Simulation summary

Formula	Space group	Case	Theory	Remark	Result	expt.
B2 MnRh	-	-	DFT-PBEsol	-	D(E) averaged from about 0.4 eV below to about 0.4 eV above E<sub>F</sub> 0.785 states/eV per atom; near-E<sub>F</sub> spin polarization 70.13 %; largest atomic spin magnetic moment 3.432 μ_B	MnRh (tetragonal CuAu (L1_0) type, P4/mmm): ordered moment = 2.3 μB (for Mn, 77 K, neutron diffraction)
cubic NbSe<sub>2</sub>	Pa-3	-	DFT (LDA)	-	D(E) averaged from about 0.4 eV below to about 0.4 eV above E<sub>F</sub> 1.141 states/eV per atom; modulus of rigidity (Hill average) 30.53 GPa; isotropic Young's modulus in the Voigt–Reuss–Hill (VRH) scheme 84.33 GPa; VRH Poisson's ratio 0.381; longitudinal sound speed in the polycrystalline material 4.894 km/s; v<sub>t</sub> (polycrystal) 2.144 km/s	-
triclinic Zr<sub>2</sub>CrWTa<sub>4</sub>C<sub>8</sub>	P-1	+3% biaxial strain in the (001) plane, other dimensions held	OFR2	-	D(E) averaged from about 0.4 eV below to about 0.4 eV above E<sub>F</sub> 0.352 states/eV per atom; near-E<sub>F</sub> spin polarization 1.53 %; largest atomic spin magnetic moment 2.497 μ_B	-
PtV	P4/mmm	on the lattice of PtMn	DFT-PBEsol	-	D(E) averaged from about 0.4 eV below to about 0.4 eV above E<sub>F</sub> 0.976 states/eV per atom	-
rhombohedral CuGa<sub>4</sub>MnSe<sub>8</sub>	R3m	+3% biaxial strain in the (0001) plane	DFT-r2SCAN	-	D(E) averaged from about 0.4 eV below to about 0.4 eV above E<sub>F</sub> 0.179 states/eV per atom; near-E<sub>F</sub> spin polarization 74.75 %; largest atomic spin magnetic moment 4.114 μ_B; E<sub>strain</sub> 16.61 meV/atom; mean in-plane stress (negative in compression) 3.946 GPa	-
tetragonal V<sub>4</sub>GaB	P4/mcc	-	BLYP	-	D(E) averaged from about 0.4 eV below to about 0.4 eV above E<sub>F</sub> 0.691 states/eV per atom	-
HfTaTeSSe2	Pm	+2.4% biaxial strain in the (001) plane, other dimensions held	r2SCAN+rVV10	-	D(E) averaged from about 0.4 eV below to about 0.4 eV above E<sub>F</sub> 0.473 states/eV per atom; E<sub>strain</sub> 13.05 meV/atom; mean in-plane stress (negative in compression) 3.322 GPa	-
rhombohedral PuCo<sub>3</sub>	R-3m	+1% biaxial strain in the (0001) plane	DFT (LDA)	doubtful	D(E) averaged from about 0.4 eV below to about 0.4 eV above E<sub>F</sub> 2.091 states/eV per atom; near-E<sub>F</sub> spin polarization 68.48 %; largest atomic spin magnetic moment 4.487 μ_B	-
tetragonal TiRh<sub>4</sub>Zn<sub>2</sub>Ge	P4/mmm	P4/mmm order with 100% unlike pairs	DFT-HSE06	-	D(E) averaged from about 0.4 eV below to about 0.4 eV above E<sub>F</sub> 0.224 states/eV per atom	-
Hf3ZrPd4Ge4	Cm	+1% uniaxial strain along [100]	DFT-HSE06	-	D(E) averaged from about 0.4 eV below to about 0.4 eV above E<sub>F</sub> 0.205 states/eV per atom	-
trigonal IrNi<sub>3</sub>Ag<sub>6</sub>Al<sub>2</sub>	P3m1	-	DFT-HSE06	-	D(E) averaged from about 0.4 eV below to about 0.4 eV above E<sub>F</sub> 0.346 states/eV per atom	-
β-NbPt<sub>3</sub>	-	at 5 GPa	DFT (LDA)	-	D(E) averaged from about 0.4 eV below to about 0.4 eV above E<sub>F</sub> 0.523 states/eV per atom	-